First-principles data

compound; space group; theory; result
tetragonal Cs2NbI4Br2; I4/mmm; HSE06; sizes of the largest moments within atomic spheres (Nb) 0.68 μB
monoclinic NaBa3MoO6; C2/c; HSE06; sizes of the largest moments within atomic spheres (Mo) 0.50 μB
tetragonal Rb3FeCl5; I422; HSE06; sizes of the largest moments within atomic spheres (Fe) 3.48 μB
cubic K3CrF6; Fm-3m; HSE06; sizes of the largest moments within atomic spheres (Cr) 2.42 μB
Rb2CuHgCl6; I4/mmm; HSE06; sizes of the largest moments within atomic spheres (Cu) 0.62 μB
triplite-type Co2(PO4)F; -; HSE06; sizes of the largest moments within atomic spheres (Co) 2.64 μB
rhombohedral CsZnBe2F8; R-3; HSE06; "sizes of the largest moments within atomic spheres (Zn) 0.24 μB; sizes of the largest moments within atomic spheres (F) 0.16 μB"
K2Np3O8(TeO3)2; P-1; HSE06; sizes of the largest moments within atomic spheres (Np) 0.84 μB
Hg3VO2F6; C2/m; HSE06; sizes of the largest moments within atomic spheres (V) 0.78 μB
Ni2FeO4; Fd-3m; HSE06; "sizes of the largest moments within atomic spheres (Fe) 3.78 μB; sizes of the largest moments within atomic spheres (Ni) 1.41 μB; sizes of the largest moments within atomic spheres (O) 0.17 μB"
tetragonal Mg30CrVO32; P4/mmm; HSE06; "sizes of the largest moments within atomic spheres (Cr) 3.18 μB; sizes of the largest moments within atomic spheres (V) 2.23 μB"
tetragonal LaRhPtP2; P4/nmm; HSE06; sizes of the largest moments within atomic spheres (Rh) 0.47 μB
orthorhombic CoRuAlSi; Pmmm; HSE06; sizes of the largest moments within atomic spheres (Co) 1.21 μB
monoclinic Rb5OsO6; C2/m; HSE06; sizes of the largest moments within atomic spheres (Os) 0.43 μB
Cs2YbCuCl6; Fm-3m; HSE06; sizes of the largest moments within atomic spheres (Yb) 0.97 μB
triclinic CrHP2O7·7H2O; P-1; HSE06; sizes of the largest moments within atomic spheres (Cr) 2.45 μB
orthorhombic Cu2O(PO4); Pnnm; HSE06; "sizes of the largest moments within atomic spheres (Cu) 0.73 μB; sizes of the largest moments within atomic spheres (O) 0.12 μB"
rhombohedral Fr4MnSb2Cl12; R-3m; HSE06; sizes of the largest moments within atomic spheres (Mn) 4.47 μB
monoclinic C14H12Cl2CuN4S2; P2_1; HSE06; sizes of the largest moments within atomic spheres (Cu) 0.66 μB
SrVF5; P21/c; HSE06; sizes of the largest moments within atomic spheres (V) 1.52 μB
rhombohedral ordered CsHg1.5Cd0.5F6; R-3m; HSE06; "sizes of the largest moments within atomic spheres (Hg) 0.21 μB; sizes of the largest moments within atomic spheres (F) 0.14 μB"
NaSr3FeO6; R-3c; HSE06; sizes of the largest moments within atomic spheres (Fe) 2.82 μB
rhombohedral MgTi3O6; R-3; HSE06; sizes of the largest moments within atomic spheres (Ti) 0.45 μB
monoclinic Na2Cu2B12O21; C2/c; HSE06; sizes of the largest moments within atomic spheres (Cu) 0.78 μB
LuMoO4; C2/c; HSE06; sizes of the largest moments within atomic spheres (Mo) 0.48 μB
β-Tl4CrI6; -; HSE06; sizes of the largest moments within atomic spheres (Cr) 3.71 μB
orthorhombic MnTiO4; Cccm; HSE06; sizes of the largest moments within atomic spheres (Mn) 2.61 μB
rhombohedral CuCrF6; R-3; HSE06; "sizes of the largest moments within atomic spheres (Cr) 2.31 μB; sizes of the largest moments within atomic spheres (Cu) 1.26 μB"
Na2CrCl2F2; P-1; HSE06; sizes of the largest moments within atomic spheres (Cr) 3.05 μB
tetragonal ZrWO4; I4_1/amd; HSE06; sizes of the largest moments within atomic spheres (W) 1.11 μB
triclinic Cr5O9; P-1; HSE06; "sizes of the largest moments within atomic spheres (Cr) 2.22 μB; sizes of the largest moments within atomic spheres (O) 0.26 μB"
Ba3NiRuIrO9; P-3m1; HSE06; "sizes of the largest moments within atomic spheres (Ni) 1.76 μB; sizes of the largest moments within atomic spheres (Ru) 1.53 μB; sizes of the largest moments within atomic spheres (Ir) 0.83 μB; sizes of the largest moments within atomic spheres (O) 0.24 μB"